Simulation summary

1. amorphous In-Ga oxide (In:Ga = 3:1), In atom (neighbours O at 2.13, 2.16, 2.19, 2.21 and 2.28 Å; H at 1.97 Å; nearest metal In at 3.23 Å; 1.97 Å from the defect) at an O vacancy holding one H (charge +1; as H on metal; the missing O was bonded to 4 In; nearest metals In at 2.2 Å, In at 2.3 Å, In at 2.3 Å, In at 2.4 Å and In at 3.6 Å): DFT (r2SCAN) (remark: not checked against measurements; a learned potential made the glass; without the cell's charged background, about 0.2 eV higher per unit of positive charge; with the core hole its sign may differ) initial-state In 1s binding-energy shift (relative to its element's mean in the defect-free film) 0.40 eV, initial-state In 1s binding-energy shift (relative to the same atom without the defect) 0.31 eV